First-principles data

Calculations on Ti4CuZn in P4/mmm with HSE06 hybrid DFT yield a lowest optical phonon frequency at Γ (imaginary shown as negative) of 121.0 cm⁻¹.
Calculations on SrYAl4 in F-43m with PET-OMAD-S (machine-learned potential) yield a lowest optical phonon frequency at Γ (imaginary shown as negative) of 131.7 cm⁻¹.
With r2SCAN+D3(BJ)-ATM, we obtain for FrScO2 in P63/mmc a lowest optical phonon frequency at Γ (imaginary shown as negative) of 35.82 cm⁻¹, an average ε∞ of 4.473, a directionally averaged long-wavelength refractive index of 2.115 and a double refraction (ne − no) of -0.132.
With PET-OMat-S (machine-learned potential), we obtain for Al₅CuTi in P4/mmm, tetragonal a lowest optical phonon frequency at Γ (imaginary shown as negative) of 141.0 cm⁻¹.
With CAM-B3LYP, we obtain for LaO₆Pb₂Ta in R3̄, rhombohedral a lowest optical phonon frequency at Γ (imaginary shown as negative) of 17.71 cm⁻¹.
Calculations on Cd₃STe₃Zn in Pmm2, orthorhombic (uniaxially strained by +1% along [001]) with DFT (PBEsol) yield a lowest optical phonon frequency at Γ (imaginary shown as negative) of 29.61 cm⁻¹.
Calculations on Pb₂S₃Sn in Immm, orthorhombic with DFT (PBEsol) yield a lowest optical phonon frequency at Γ (imaginary shown as negative) of -61.95 cm⁻¹.
Calculations on Al₄CN₂O in I4̄2m, tetragonal with DFT (PBEsol) yield a lowest optical phonon frequency at Γ (imaginary shown as negative) of 299.4 cm⁻¹, a lattice thermal conductivity (κxx + κyy + κzz)/3 at 300 K of 86.52 W/m·K, a κph(300 K) perpendicular to the c axis of 87.35 W/m·K, a lattice thermal conductivity parallel to c (300 K) of 84.87 W/m·K and an isotopically pure lattice thermal conductivity κ_pure at 300 K, averaged over x, y and z of 86.65 W/m·K.